Calculated properties

With PBEsol, we obtain for Cu3TeS3Cl (R3m) a frequency of the lowest Γ-point optical mode (negative values denote imaginary frequencies) of 55.16 cm-1. With PBEsol, we obtain for Sr3O2S (P-3m1) a frequency of the lowest Γ-point optical mode (negative values denote imaginary frequencies) of 84.73 cm-1, a direction-averaged optical dielectric constant of 4.461, a long-wavelength refractive index n_∞ averaged over polarisation directions of 2.112 and an optical birefringence (extraordinary minus ordinary) of -0.022. Calculations on La3GdO6 (P3m1) with MACE-MPA-0 (machine-learned potential) yield a frequency of the lowest Γ-point optical mode (negative values denote imaginary frequencies) of 52.39 cm-1. Calculations on AgMgHBr2 (Pmmm) with LDA yield a frequency of the lowest Γ-point optical mode (negative values denote imaginary frequencies) of 31.40 cm-1. Calculations on In3Cu5O4 (C2/m) with MACE-MPA-0 (machine-learned potential) yield a frequency of the lowest Γ-point optical mode (negative values denote imaginary frequencies) of -55.05 cm-1. Calculations on Bi3Sb5 (R3m) with PBE yield a frequency of the lowest Γ-point optical mode (negative values denote imaginary frequencies) of 34.15 cm-1. Calculations on 2H-WSe2 (P63/mmc) (-2.25% biaxial strain in the (0001) plane) with rev-vdW-DF2 yield a frequency of the lowest Γ-point optical mode (negative values denote imaginary frequencies) of 13.51 cm-1. Calculations on CuCd5O6 (P31m) with MACE-MPA-0 (machine-learned potential) yield a frequency of the lowest Γ-point optical mode (negative values denote imaginary frequencies) of 52.03 cm-1.